Task: estimate the DD-PBE0 on HSE06 geometries result for Ti on Hf's site next to interstitial F in monoclinic HfO2 [P21/c] (charge -2, spin 1/2, about C1 symmetry, nucleus: Hf with 7 O at 2.02 to 2.27 Å, 3.34 Å from the atom with the most spin) (remark: hardly checked against measurements for such a metal; the isotropic part lacks core polarization).
Answer: ¹⁷⁷Hf Fermi contact hyperfine interaction 4.24 MHz and ¹⁷⁷Hf dipolar HFC A_dip (A∥ = A_iso + 2A_dip) -0.15 MHz